Calculated properties

PBEsol predicts that rhombohedral C5 Si3 Ti2 [R3m] (under biaxial strain of +1.2% in the (0001) plane) (remark: doubtful) has a hole mass (harmonic mean over directions) of 1.822 m_e.
PBE predicts that monoclinic B8 Cr1 W1 [C2/m] (under biaxial strain of +1.2% in the (001) plane) has a density of states within about 0.2 eV of the Fermi level of 0.122 states/eV per atom, an energy relative to the unstrained cell of 4.339 meV/atom and a mean in-plane stress, positive in tension of 7.217 GPa.
HSE06@PBE gives monoclinic Ge1 N8 Si5 [Pm] (under biaxial strain of +1.5% in the (001) plane) a calculated band gap of 5.3 eV.
PBE predicts that B2NP [R3m] (+2% biaxial strain in the (0001) plane) has a calculated smallest direct gap of 1.372 eV.
PBEsol gives Au2ScGaS4 [P-3m1] (remark: doubtful: it includes the strain energy of another functional's geometry) a formation energy of -0.8 eV per atom.
r2SCAN predicts that trigonal Cd1 Hg1 Se1 Te1 [P3m1] (remark: without LO-TO splitting) has a highest zone-center phonon frequency of 172 cm⁻¹.
MACE-MPA-0 (machine-learned potential) gives rhombohedral Mg2 Se5 Zn3 [R3m] (remark: without LO-TO splitting) a highest zone-center phonon frequency of 315 cm⁻¹.
LDA gives tetragonal Ge1 O2 Sn1 [P4/nmm] (remark: without LO-TO splitting) a highest zone-center phonon frequency of 550 cm⁻¹.